Calculated properties

Task: estimate the r²SCAN + transition-state theory result for amorphous indium gallium zinc oxide (In:Ga:Zn = 5:1:6 in atomic ratio) with interstitial hydrogen (averaged over sites) (remark: a learned potential made the glass; not checked against measurements).
Answer: log10(rate/s⁻¹) at T = 100 °C, Grotthuss-type proton hop from O to O with the lowest barrier, charge +1 6.4, log10(rate/s⁻¹) at T = 250 °C, Grotthuss-type proton hop from O to O with the lowest barrier, charge +1 8.3 and log10(rate/s⁻¹) at T = 400 °C, Grotthuss-type proton hop from O to O with the lowest barrier, charge +1 9.3

Task: estimate the r²SCAN + transition-state theory result for an O vacancy holding one H in amorphous In-Ga-Zn oxide (In:Ga:Zn = 10:1:1) (mean over sites) (remark: a learned potential made the glass; not checked against measurements; in r2SCAN it would probably ionise first at some sites).
Answer: log10 k_hop(100 °C) in s⁻¹, minimum-E_a H migration between metal cations, defect charge +1 -8.6, log10 k_hop(250 °C) in s⁻¹, minimum-E_a H migration between metal cations, defect charge +1 -2.3 and log10 k_hop(400 °C) in s⁻¹, minimum-E_a H migration between metal cations, defect charge +1 1.2

Task: estimate the HISS + transition-state theory with r²SCAN prefactors result for two H at a single O vacancy site in amorphous In Ga Zn oxide with In, Ga and Zn in the atomic ratio 5:1:3 (averaged over sites) (remark: a learned potential made the glass; not checked against measurements; a larger cell would probably lower r2SCAN's barrier at most sites).
Answer: log10 of the lowest-barrier hop rate per second, two H on metals → H₂, charge 0, 100 °C -4.6, log10 of the lowest-barrier hop rate per second, two H on metals → H₂, charge 0, 250 °C 0.6 and log10 of the lowest-barrier hop rate per second, two H on metals → H₂, charge 0, 400 °C 3.4

Task: estimate the HISS + transition-state theory with r²SCAN prefactors result for V_O containing one H in amorphous In_1Ga_1Zn_4O_x (averaged over sites) (remark: a learned potential made the glass; not checked against measurements; in r2SCAN it would probably ionise first at some sites).
Answer: log10(rate/s⁻¹) at T = 100 °C, hydroxyl formation from H bound to metal, lowest-barrier hop, defect charge +1 -7.5, log10(rate/s⁻¹) at T = 250 °C, hydroxyl formation from H bound to metal, lowest-barrier hop, defect charge +1 -1.6 and log10(rate/s⁻¹) at T = 400 °C, hydroxyl formation from H bound to metal, lowest-barrier hop, defect charge +1 1.7

Task: estimate the DD-PBE0 + transition-state theory with r²SCAN prefactors result for H_O (one H on an O site) in amorphous InGaZnO₄ (averaged over sites) (remark: a learned potential made the glass; not checked against measurements; in r2SCAN it would probably ionise first at some sites).
Answer: log10(rate/s⁻¹) at T = 100 °C, hydroxyl formation from H bound to metal, lowest-barrier hop, defect charge +1 -4.1, log10(rate/s⁻¹) at T = 250 °C, hydroxyl formation from H bound to metal, lowest-barrier hop, defect charge +1 0.8 and log10(rate/s⁻¹) at T = 400 °C, hydroxyl formation from H bound to metal, lowest-barrier hop, defect charge +1 3.6

Q: What does HSE06 (relaxed in HSE06) + transition-state theory with r²SCAN prefactors give for an O vacancy holding two H in amorphous Ga-Zn oxide (Ga:Zn = 2:1) (mean over sites) (remark: a learned potential made the glass; not checked against measurements)?
A: The log10 k_hop(100 °C) in s⁻¹, minimum-E_a H migration between metal cations, defect charge 0 is 2.1, the log10 k_hop(250 °C) in s⁻¹, minimum-E_a H migration between metal cations, defect charge 0 is 5.3 and the log10 k_hop(400 °C) in s⁻¹, minimum-E_a H migration between metal cations, defect charge 0 is 7.0.

Task: estimate the HSE06 + transition-state theory with r²SCAN prefactors result for interstitial H in amorphous In2O3 (mean over sites) (remark: a learned potential made the glass; not checked against measurements).
Answer: log10(rate/s⁻¹) at T = 100 °C, Grotthuss-type proton hop from O to O with the lowest barrier, charge +1 6.6, log10(rate/s⁻¹) at T = 250 °C, Grotthuss-type proton hop from O to O with the lowest barrier, charge +1 8.4 and log10(rate/s⁻¹) at T = 400 °C, Grotthuss-type proton hop from O to O with the lowest barrier, charge +1 9.3

Q: What does HSE06 (relaxed in HSE06) + transition-state theory with r²SCAN prefactors give for two H at a single O vacancy site in amorphous In Ga Zn oxide with In, Ga and Zn in the atomic ratio 2:1:2 (averaged over sites) (remark: a learned potential made the glass; not checked against measurements)?
A: The log10 k_hop(100 °C) in s⁻¹, minimum-E_a H migration between metal cations, defect charge 0 is 5.4, the log10 k_hop(250 °C) in s⁻¹, minimum-E_a H migration between metal cations, defect charge 0 is 7.6 and the log10 k_hop(400 °C) in s⁻¹, minimum-E_a H migration between metal cations, defect charge 0 is 8.8.

Task: estimate the HISS + transition-state theory with r²SCAN prefactors result for interstitial H in amorphous In-Zn-O with an In/Zn atomic ratio of 1/2 (averaged over sites) (remark: a learned potential made the glass; not checked against measurements).
Answer: log10(rate/s⁻¹) at T = 100 °C, Grotthuss-type proton hop from O to O with the lowest barrier, charge +1 2.7, log10(rate/s⁻¹) at T = 250 °C, Grotthuss-type proton hop from O to O with the lowest barrier, charge +1 5.7 and log10(rate/s⁻¹) at T = 400 °C, Grotthuss-type proton hop from O to O with the lowest barrier, charge +1 7.5

Task: estimate the r²SCAN + transition-state theory result for interstitial H in amorphous Ga-Zn-O with an Ga/Zn atomic ratio of 1/1 (averaged over sites) (remark: a learned potential made the glass; not checked against measurements; in r2SCAN it would probably ionise first at some sites).
Answer: log10 k_hop(100 °C) in s⁻¹, minimum-E_a H migration between metal cations, defect charge -1 2.8, log10 k_hop(250 °C) in s⁻¹, minimum-E_a H migration between metal cations, defect charge -1 5.7 and log10 k_hop(400 °C) in s⁻¹, minimum-E_a H migration between metal cations, defect charge -1 7.4

Q: What does HISS + transition-state theory with r²SCAN prefactors give for an O vacancy in amorphous In-Ga-Zn oxide (In:Ga:Zn = 2:3:1) (mean over sites) (remark: a learned potential made the glass; not checked against measurements)?
A: The log10 rate constant (s⁻¹) at 100 °C for the lowest-barrier vacancy migration step, q = +2 is 3.9, the log10 rate constant (s⁻¹) at 250 °C for the lowest-barrier vacancy migration step, q = +2 is 6.5 and the log10 rate constant (s⁻¹) at 400 °C for the lowest-barrier vacancy migration step, q = +2 is 7.8.

Q: What does HSE06 (relaxed in HSE06) + transition-state theory with r²SCAN prefactors give for an interstitial H2 molecule in amorphous Ga-Zn oxide (Ga:Zn = 5:1) (mean over sites beside voids) (remark: a learned potential made the glass; not checked against measurements)?
A: The log10(Γ/s⁻¹) for H₂ site-to-site hopping via the lowest barrier, q = 0, T = 100 °C is -0.3, the log10(Γ/s⁻¹) for H₂ site-to-site hopping via the lowest barrier, q = 0, T = 250 °C is 3.3 and the log10(Γ/s⁻¹) for H₂ site-to-site hopping via the lowest barrier, q = 0, T = 400 °C is 5.3.

Q: What does DD-PBE0 + transition-state theory with r²SCAN prefactors give for H_O in a-InZnO (In:Zn = 1:1) (averaged over sites) (remark: a learned potential made the glass; not checked against measurements; only 9 of 21 sites gave a value; in r2SCAN it would probably ionise first at some sites)?
A: The log10 k_hop(100 °C) in s⁻¹, minimum-E_a H migration between metal cations, defect charge +1 is -5.4, the log10 k_hop(250 °C) in s⁻¹, minimum-E_a H migration between metal cations, defect charge +1 is 0.0 and the log10 k_hop(400 °C) in s⁻¹, minimum-E_a H migration between metal cations, defect charge +1 is 3.0.

Task: estimate the DD-PBE0 + transition-state theory with r²SCAN prefactors result for two H at a single O vacancy site in amorphous In Ga Zn oxide with In, Ga and Zn in the atomic ratio 1:2:1 (averaged over sites) (remark: a learned potential made the glass; not checked against measurements; a larger cell would probably lower r2SCAN's barrier at some sites).
Answer: log10 of the lowest-barrier hop rate per second, two H on metals → H₂, charge 0, 100 °C -4.2, log10 of the lowest-barrier hop rate per second, two H on metals → H₂, charge 0, 250 °C 0.7 and log10 of the lowest-barrier hop rate per second, two H on metals → H₂, charge 0, 400 °C 3.4

Q: What does DD-PBE0 + transition-state theory with r²SCAN prefactors give for an O vacancy holding one H in amorphous In-Ga-Zn oxide (In:Ga:Zn = 2:1:1) (mean over sites) (remark: a learned potential made the glass; not checked against measurements)?
A: The log10(rate/s⁻¹) at T = 100 °C, hydroxyl formation from H bound to metal, lowest-barrier hop, defect charge +1 is -2.9, the log10(rate/s⁻¹) at T = 250 °C, hydroxyl formation from H bound to metal, lowest-barrier hop, defect charge +1 is 1.6 and the log10(rate/s⁻¹) at T = 400 °C, hydroxyl formation from H bound to metal, lowest-barrier hop, defect charge +1 is 4.2.

Task: estimate the HSE06 + transition-state theory with r²SCAN prefactors result for amorphous indium gallium zinc oxide (In:Ga:Zn = 4:2:3 in atomic ratio) with interstitial hydrogen (averaged over sites) (remark: a learned potential made the glass; not checked against measurements).
Answer: log10(rate/s⁻¹) at T = 100 °C, Grotthuss-type proton hop from O to O with the lowest barrier, charge +1 5.1, log10(rate/s⁻¹) at T = 250 °C, Grotthuss-type proton hop from O to O with the lowest barrier, charge +1 7.3 and log10(rate/s⁻¹) at T = 400 °C, Grotthuss-type proton hop from O to O with the lowest barrier, charge +1 8.6

Task: estimate the r²SCAN + transition-state theory result for interstitial H in amorphous In-Zn oxide (In:Zn = 1:5) (mean over sites) (remark: a learned potential made the glass; not checked against measurements).
Answer: log10(rate/s⁻¹) at T = 100 °C, Grotthuss-type proton hop from O to O with the lowest barrier, charge +1 5.6, log10(rate/s⁻¹) at T = 250 °C, Grotthuss-type proton hop from O to O with the lowest barrier, charge +1 7.8 and log10(rate/s⁻¹) at T = 400 °C, Grotthuss-type proton hop from O to O with the lowest barrier, charge +1 9.0

Task: estimate the HSE06 + transition-state theory with r²SCAN prefactors result for interstitial H in amorphous In-Zn oxide (In:Zn = 2:1) (mean over sites) (remark: a learned potential made the glass; not checked against measurements; only 9 of 32 sites gave a value; in r2SCAN it would probably ionise first at most sites; a larger cell would probably lower r2SCAN's barrier at most sites).
Answer: log10(rate/s⁻¹) at T = 100 °C, hydroxyl formation from H bound to metal, lowest-barrier hop, defect charge -1 -2.2, log10(rate/s⁻¹) at T = 250 °C, hydroxyl formation from H bound to metal, lowest-barrier hop, defect charge -1 2.3 and log10(rate/s⁻¹) at T = 400 °C, hydroxyl formation from H bound to metal, lowest-barrier hop, defect charge -1 4.9

Q: What does DD-PBE0 + transition-state theory with r²SCAN prefactors give for an interstitial H₂ molecule in amorphous In-Ga-Zn oxide (In:Ga:Zn = 1:4:1) (mean across sites adjacent to voids) (remark: a learned potential made the glass; not checked against measurements)?
A: The log10(Γ/s⁻¹) for H₂ site-to-site hopping via the lowest barrier, q = 0, T = 100 °C is -3.2, the log10(Γ/s⁻¹) for H₂ site-to-site hopping via the lowest barrier, q = 0, T = 250 °C is 1.3 and the log10(Γ/s⁻¹) for H₂ site-to-site hopping via the lowest barrier, q = 0, T = 400 °C is 3.7.

Q: What does DD-PBE0 + transition-state theory with r²SCAN prefactors give for interstitial H in amorphous Ga-Zn oxide (Ga:Zn = 1:5) (mean over sites) (remark: a learned potential made the glass; not checked against measurements)?
A: The log10(rate/s⁻¹) at T = 100 °C, Grotthuss-type proton hop from O to O with the lowest barrier, charge +1 is 3.4, the log10(rate/s⁻¹) at T = 250 °C, Grotthuss-type proton hop from O to O with the lowest barrier, charge +1 is 6.1 and the log10(rate/s⁻¹) at T = 400 °C, Grotthuss-type proton hop from O to O with the lowest barrier, charge +1 is 7.6.

Task: estimate the r²SCAN + transition-state theory result for missing oxygen atom in amorphous In-Ga-Zn oxide with In, Ga and Zn in the atomic ratio 4:1:1 (averaged over sites) (remark: a learned potential made the glass; not checked against measurements).
Answer: log10 rate constant (s⁻¹) at 100 °C for the lowest-barrier vacancy migration step, q = +2 5.7, log10 rate constant (s⁻¹) at 250 °C for the lowest-barrier vacancy migration step, q = +2 7.8 and log10 rate constant (s⁻¹) at 400 °C for the lowest-barrier vacancy migration step, q = +2 9.0

Task: estimate the HISS + transition-state theory with r²SCAN prefactors result for an O vacancy holding one H in amorphous In-Zn oxide (In:Zn = 5:1) (mean over sites) (remark: a learned potential made the glass; not checked against measurements; only 10 of 21 sites gave a value; in r2SCAN it would probably ionise first at most sites).
Answer: log10 k_hop(100 °C) in s⁻¹, minimum-E_a H migration between metal cations, defect charge +1 -8.4, log10 k_hop(250 °C) in s⁻¹, minimum-E_a H migration between metal cations, defect charge +1 -2.3 and log10 k_hop(400 °C) in s⁻¹, minimum-E_a H migration between metal cations, defect charge +1 1.1

Q: What does HISS + transition-state theory with r²SCAN prefactors give for an interstitial H₂ molecule in amorphous In-Ga-Zn oxide (In:Ga:Zn = 1:3:6) (mean across sites adjacent to voids) (remark: a learned potential made the glass; not checked against measurements)?
A: The log₁₀(k/s⁻¹), H₂ to M–H + hydroxyl via the lowest barrier, charge state 0, 100 °C is 4.5, the log₁₀(k/s⁻¹), H₂ to M–H + hydroxyl via the lowest barrier, charge state 0, 250 °C is 6.5 and the log₁₀(k/s⁻¹), H₂ to M–H + hydroxyl via the lowest barrier, charge state 0, 400 °C is 7.6.

Q: What does r²SCAN + transition-state theory give for an interstitial H2 molecule in amorphous In-Ga-Zn oxide (In:Ga:Zn = 1:1:2) (mean over sites beside voids) (remark: a learned potential made the glass; not checked against measurements)?
A: The log10(Γ/s⁻¹) for H₂ site-to-site hopping via the lowest barrier, q = 0, T = 100 °C is 0.2, the log10(Γ/s⁻¹) for H₂ site-to-site hopping via the lowest barrier, q = 0, T = 250 °C is 3.7 and the log10(Γ/s⁻¹) for H₂ site-to-site hopping via the lowest barrier, q = 0, T = 400 °C is 5.6.

Q: What does DD-PBE0 + transition-state theory with r²SCAN prefactors give for two H at a single O vacancy site in amorphous In Ga Zn oxide with In, Ga and Zn in the atomic ratio 3:1:1 (averaged over sites) (remark: a learned potential made the glass; not checked against measurements; a larger cell would probably lower r2SCAN's barrier at most sites)?
A: The log10 of the lowest-barrier hop rate per second, two H on metals → H₂, charge 0, 100 °C is -1.8, the log10 of the lowest-barrier hop rate per second, two H on metals → H₂, charge 0, 250 °C is 2.5 and the log10 of the lowest-barrier hop rate per second, two H on metals → H₂, charge 0, 400 °C is 4.9.

Q: What does HISS + transition-state theory with r²SCAN prefactors give for interstitial H in amorphous In-Ga-O with an In/Ga atomic ratio of 1/2 (averaged over sites) (remark: a learned potential made the glass; not checked against measurements)?
A: The log10(rate/s⁻¹) at T = 100 °C, Grotthuss-type proton hop from O to O with the lowest barrier, charge +1 is 2.8, the log10(rate/s⁻¹) at T = 250 °C, Grotthuss-type proton hop from O to O with the lowest barrier, charge +1 is 5.4 and the log10(rate/s⁻¹) at T = 400 °C, Grotthuss-type proton hop from O to O with the lowest barrier, charge +1 is 7.1.

Q: What does r²SCAN + transition-state theory give for an O vacancy in amorphous In-Ga-Zn oxide (In:Ga:Zn = 3:1:2) (mean over sites) (remark: a learned potential made the glass; not checked against measurements)?
A: The log10 rate constant (s⁻¹) at 100 °C for the lowest-barrier vacancy migration step, q = +2 is 4.6, the log10 rate constant (s⁻¹) at 250 °C for the lowest-barrier vacancy migration step, q = +2 is 7.0 and the log10 rate constant (s⁻¹) at 400 °C for the lowest-barrier vacancy migration step, q = +2 is 8.3.

Q: What does DD-PBE0 + transition-state theory with r²SCAN prefactors give for interstitial H in amorphous In-Zn-O with an In/Zn atomic ratio of 1/3 (averaged over sites) (remark: a learned potential made the glass; not checked against measurements)?
A: The log10(rate/s⁻¹) at T = 100 °C, Grotthuss-type proton hop from O to O with the lowest barrier, charge +1 is 5.6, the log10(rate/s⁻¹) at T = 250 °C, Grotthuss-type proton hop from O to O with the lowest barrier, charge +1 is 7.7 and the log10(rate/s⁻¹) at T = 400 °C, Grotthuss-type proton hop from O to O with the lowest barrier, charge +1 is 8.9.

Task: estimate the DD-PBE0 + transition-state theory with r²SCAN prefactors result for amorphous indium gallium zinc oxide (In:Ga:Zn = 1:3:2 in atomic ratio) with interstitial hydrogen (averaged over sites) (remark: a learned potential made the glass; not checked against measurements; in r2SCAN it would probably ionise first at some sites).
Answer: log10 k_hop(100 °C) in s⁻¹, minimum-E_a H migration between metal cations, defect charge -1 2.1, log10 k_hop(250 °C) in s⁻¹, minimum-E_a H migration between metal cations, defect charge -1 5.1 and log10 k_hop(400 °C) in s⁻¹, minimum-E_a H migration between metal cations, defect charge -1 6.7

Q: What does HSE06 + transition-state theory with r²SCAN prefactors give for oxygen vacancy in amorphous In–Ga–O (In:Ga = 1:5) (averaged over sites) (remark: a learned potential made the glass; not checked against measurements)?
A: The log10 rate constant (s⁻¹) at 100 °C for the lowest-barrier vacancy migration step, q = +2 is 3.2, the log10 rate constant (s⁻¹) at 250 °C for the lowest-barrier vacancy migration step, q = +2 is 6.0 and the log10 rate constant (s⁻¹) at 400 °C for the lowest-barrier vacancy migration step, q = +2 is 7.6.

Q: What does HISS + transition-state theory with r²SCAN prefactors give for an O vacancy holding two H in amorphous Ga-Zn oxide (Ga:Zn = 1:2) (averaged over sites) (remark: a learned potential made the glass; not checked against measurements)?
A: The log10(Γ/s⁻¹) of the minimum-barrier 2 H(metal) → H(metal) + hydroxyl transition, q = 0, T = 100 °C is -9.3, the log10(Γ/s⁻¹) of the minimum-barrier 2 H(metal) → H(metal) + hydroxyl transition, q = 0, T = 250 °C is -2.9 and the log10(Γ/s⁻¹) of the minimum-barrier 2 H(metal) → H(metal) + hydroxyl transition, q = 0, T = 400 °C is 0.6.

Q: What does HSE06 + transition-state theory with r²SCAN prefactors give for interstitial H in amorphous In-Ga-O with an In/Ga atomic ratio of 1/1 (averaged over sites) (remark: a learned potential made the glass; not checked against measurements; in r2SCAN it would probably ionise first at some sites)?
A: The log10 k_hop(100 °C) in s⁻¹, minimum-E_a H migration between metal cations, defect charge -1 is 2.3, the log10 k_hop(250 °C) in s⁻¹, minimum-E_a H migration between metal cations, defect charge -1 is 5.4 and the log10 k_hop(400 °C) in s⁻¹, minimum-E_a H migration between metal cations, defect charge -1 is 7.1.